{"compound": "CdClI", "space_group": "P2_1/m", "system": "freestanding sheet, 2 layers", "method": "PET-OMAD-S+D3(BJ) (machine-learned potential)", "cleavage energy E_cl [J m⁻²]": 0.31}
{"compound": "LiSO3F (lithium fluorosulfonate)", "space_group": "C2/m", "system": "freestanding sheet, 2 layers", "method": "r2SCAN+rVV10", "cleavage energy E_cl [J m⁻²]": 0.26}
{"compound": "RhBr3 (rhodium(III) bromide)", "space_group": "C2/m", "system": "freestanding sheet, 1 layer", "method": "rVV10", "cleavage energy E_cl [J m⁻²]": 0.31}
{"compound": "PtSe2Br2", "space_group": "C2/m", "system": "sheet, 2 layers", "method": "HSE06+D3", "cleavage energy E_cl [J m⁻²]": 0.22}
{"compound": "Te2Se", "space_group": "R3m", "system": "freestanding sheet, 2 layers", "method": "MACE-MPA-0+D3(BJ) (machine-learned potential)", "cleavage energy E_cl [J m⁻²]": 0.54}
{"compound": "InSb5Se4Te5", "space_group": "Cm", "system": "freestanding sheet, 1 layer", "method": "rVV10", "cleavage energy E_cl [J m⁻²]": 0.40}
{"compound": "ordered Hf0.8Zr0.2Se2", "space_group": "C2/m", "system": "freestanding sheet, 2 layers", "method": "r2SCAN+D3(BJ)", "cleavage energy E_cl [J m⁻²]": 0.35}
{"compound": "GeSe (germanium selenide)", "space_group": "R-3m", "system": "freestanding sheet, 2 layers", "method": "r2SCAN+rVV10", "cleavage energy E_cl [J m⁻²]": 0.27}